Computed values

Calculations on SnGe4Se6 (C2/m) with DFT (r2SCAN) yield an average distance from Sn to its 6 nearest neighbors of 2.768 Å and an average distance from Ge to its 6 nearest neighbors of 2.828 Å. Calculations on orthorhombic ordered SnPbS₀.₅SeTe₀.₅ (#25) with DFT (r2SCAN) yield an average distance from Sn to its 6 nearest neighbors of 3.125 Å. Calculations on orthorhombic ordered Sn₀.₂₅Ge₀.₇₅O₂ (#71) with DFT (r2SCAN) yield an average distance from Sn to its 6 nearest neighbors of 2.020 Å.